- reaction Ru(PhEt)(chd)(g) + 10 H2(g) → Ru(s) + C6H6(g) + 8 CH4(g), PhEt: ethylbenzene, chd: 1,3-cyclohexadiene: r²SCAN+rVV10//rev-vdW-DF2 (remark: this method missed its lab check, putting depositions too far uphill) ΔEel for the reaction -9.40 eV, ΔG_rxn (200 °C, each gas at 1 bar) -7.54 eV, ΔG_rxn (300 °C, each gas at 1 bar) -7.43 eV, ΔG_rxn (400 °C, each gas at 1 bar) -7.29 eV
- MoO2Cl2/CH3CH(CH3)OH process for Mo, MoO2Cl2(g) + 3 CH3CH(CH3)OH(g) → Mo(s) + 3 CH3C(CH3)O(g) + 2 HCl(g) + 2 H2O(g): rev-vdW-DF2 (remark: this method missed its lab check, putting depositions too far uphill) ΔEel for the reaction 2.71 eV, ΔG_rxn (200 °C, each gas at 1 bar) 0.10 eV, ΔG_rxn (300 °C, each gas at 1 bar) -0.37 eV, ΔG_rxn (400 °C, each gas at 1 bar) -0.84 eV
- reaction 1/2 [RhCl(CO)2]2(g) + 1/4 [AlH(CH3)2]2(g) → Rh(s) + 1/2 Al(CH3)Cl2(g) + 2 CO(g) + 1/2 CH4(g): optB88-vdW//rev-vdW-DF2 (remark: this method missed its lab check, putting depositions too far uphill) ΔEel for the reaction 0.32 eV, ΔG_rxn (200 °C, each gas at 1 bar) -1.25 eV, ΔG_rxn (300 °C, each gas at 1 bar) -1.56 eV, ΔG_rxn (400 °C, each gas at 1 bar) -1.86 eV
- reaction 1/2 [IrCl3]2(g) + 3/14 Si3H8(g) → Ir(s) + 9/14 SiHCl3(g) + 15/14 HCl(g): r²SCAN+rVV10//rev-vdW-DF2 (remark: this method missed its lab check, putting depositions too far uphill) ΔEel for the reaction -3.69 eV, ΔG_rxn (200 °C, each gas at 1 bar) -4.26 eV, ΔG_rxn (300 °C, each gas at 1 bar) -4.37 eV, ΔG_rxn (400 °C, each gas at 1 bar) -4.49 eV